DFT results

According to HSE06, orthorhombic CdI₃Na in Fmmm has an energy of formation of -0.96 eV per atom.

According to r2SCAN+rVV10, monoclinic CuO₄SrTe in Cc has an energy of formation of -1.66 eV per atom.

At the PBE level, rhombohedral F₆PdSn in R-3 shows a net moment of 0.00 μB per atom.

At the diffusion Monte Carlo on cohesion (with LDA's fixed nodes) level, BeSiP2 in I-42d shows a cohesive energy by diffusion Monte Carlo of 4.14 eV per atom.